Simulation summary

We ran DD-PBE0 on HSE06 geometries on a strontium atom occupying a hafnium lattice site adjacent to an yttrium atom occupying a hafnium lattice site (SrHf–YHf) in HfO2 in Pca21, No. 29 (charge 0, spin 1/2, about C1 symmetry, nucleus: Hf with 7 O at 2.06 to 2.27 Å, 2.1 Å from the atom with the most spin) (remark: a lower, rearranged state exists; the electron may be partly the host's own; the isotropic part lacks core polarization) and found that its Hf-177 isotropic HFCC is -18.7 MHz and its ¹⁷⁷Hf dipolar HFC A_dip (A∥ = A_iso + 2A_dip) is -0.66 MHz.